Simulation summary

Task: estimate the r2SCAN result for Hf5Co2Au (I4/mcm).
Answer: plasma frequency ω_p 2.60 eV, root-mean-square Fermi velocity 2.39 ×10⁵ m/s, ρ·λ 18.9 ×10⁻¹⁶ Ω m², lowest free-carrier plasma energy 2.27 eV, ħω_p (max) 3.16 eV and ρ_0λ along the best axis 12.7 ×10⁻¹⁶ Ω m²

Task: estimate the r2SCAN result for Au2AgPt (P4/mmm).
Answer: lightness in the CIE L*a*b* color space 82, a* 0.00, color parameter b* 5 and C* (CIELAB color) 5

Q: What does r2SCAN give for Zr2ZnSe4 (Fd-3m)?
A: The calculated energy gap is 0.0 eV.

Task: estimate the r2SCAN result for Cd2Cu9Ca (P4/mbm).
Answer: interband ε_2 at 0.5 eV 113, interband ε_2 at 0.75 eV 70, interband ε_2 at 1 eV 38, interband ε_2 at 1.25 eV 23, interband ε_2 at 1.5 eV 14 and interband ε_2 at 2 eV 8.1